DFT results

compound & symmetry & case & theory & remark & result & lab value \\
\hline
Dy₃BiO₃ & No. 12 & - & r2SCAN+rVV10 & 4f moments left out & net magnetization 0.00 μB/atom & - \\
Sr₃RuO₆ & No. 14 & (111̄)-oriented surface & DFT-r2SCAN & - & surface energy γ 0.86 J/m2 & - \\
MgAuGa & No. 189 & - & r2SCAN+rVV10 & - & ΔHf -0.43 eV atom⁻¹ & - \\
AcPt₂In₄ & No. 62 & - & DFT-PBEsol & - & shear modulus of elasticity 36 GPa; modulus of elasticity in tension 96 GPa & - \\
Cu₅In & No. 189 & (101̄0)-oriented surface & DFT-r2SCAN & - & surface energy γ 1.38 J/m2 & - \\
Mo₉NiSi₆ & No. 8 & - & r2SCAN+rVV10 & - & atomic volume 13.9 Å³/atom & - \\
InSbTe₃ & No. 160 & temperature: 300 & HSE06+D3 & - & relative weight of the four-phonon channel in the scattering of phonons that carry heat, from HSE06-based Boltzmann transport at 300 K 8.8 %; phonon MFP at 50% of cumulative κL at 300 K from the HSE06 Boltzmann transport equation 9.7 nm & - \\
Sc2NiS & R-3m & - & DFT-r2SCAN & - & incompressibility 97 GPa & - \\
L12 ZrAl₃ & No. 221 & (111)-oriented surface & DFT-r2SCAN & - & work function 4.39 eV & ZrAl3 (phase not stated): work function = 3.31 eV (1400 K, approximate) \\
NiTeO₃ & No. 148 & - & HSE06+D3 & relaxed again to a c axis 7% shorter than its try's & dominant Raman peak frequency from the HSE06 hybrid functional 800 cm^-1; HSE06-calculated scattering efficiency S of the strongest Raman band above 50 cm⁻¹ 819.9 10⁻⁹ per cm and steradian; HSE06 differential Raman cross section per unit volume summed over all non-LO lines above 50 cm⁻¹ 1388.4 10⁻⁹ per cm and steradian; HSE06 area fraction of the strongest peak in the Raman spectrum 59 %; maximum phonon frequency ω_max at Γ (HSE06, no NAC) 800 cm^-1 & - \\
Y₃Mg₂Ru & No. 123 & spin-orbit: if heavy & DFT-r2SCAN & - & intrinsic (phonon-limited) resistivity along the easy transport direction at 300 K 27.57 μΩ cm; ratio of the largest to the smallest principal resistivity 1.17; electrical resistivity due to phonon scattering at 77 K in the Ziman approximation, using r2SCAN with any correction for spin-orbit interaction 5.09 μΩ cm; relative increase in electron-phonon resistivity with temperature at 300 K in r²SCAN (spin-orbit correction included, if any) 0.355 % per K; Drude momentum relaxation time of electrons at 300 K in r2SCAN, with any spin-orbit coupling correction included 16.7 fs; plasma frequency (r2SCAN, with any SOC correction) 3.18 eV & - \\
Li₅Cu₂Fe₅O₁₂ & No. 44 & - & r2SCAN+U+rVV10 & - & crystal density 4.84 g/cm^3; ΔE vs. competing phases 33 meV/atom & - \\
Ba(BF₄)F & No. 31 & - & DFT-r2SCAN & - & ΔHf -3.65 eV atom⁻¹ & - \\
CdAlBiTe & No. 160 & - & Boltzmann equation in r2SCAN & - & Wigner coherence term as a fraction of the total lattice thermal conductivity at 300 K (r2SCAN, Boltzmann transport) 1.00 %; lattice thermal conductivity anisotropy ratio κ_max/κ_min at 300 K (BTE, r2SCAN) 1.15; 300 K lattice thermal conductivity (LTC) in the lowest-κ direction from r2SCAN Boltzmann transport calculations 6.10 W/mK; mean phonon Γ/ω at 300 K (r2SCAN BTE) 1.10 %; average lattice thermal conductivity at 300 K from the Boltzmann transport equation with r2SCAN 6.71 W/mK; direction-averaged κL (r2SCAN, 300 K, 20 nm grains) 1.7 W/mK & - \\
LaGeSe₃ & No. 14 & - & Boltzmann equation in r2SCAN+rVV10 & - & Wigner coherence term as a fraction of the total lattice thermal conductivity at 300 K (r2SCAN, Boltzmann transport) 13.19 %; lattice thermal conductivity anisotropy ratio κ_max/κ_min at 300 K (BTE, r2SCAN) 1.26; 300 K lattice thermal conductivity (LTC) in the lowest-κ direction from r2SCAN Boltzmann transport calculations 1.16 W/mK; mean phonon Γ/ω at 300 K (r2SCAN BTE) 1.74 %; average lattice thermal conductivity at 300 K from the Boltzmann transport equation with r2SCAN 1.30 W/mK & - \\
Li₂In₅ & No. 12 & (100)-oriented surface & DFT-r2SCAN & - & surface energy γ 0.46 J/m2 & - \\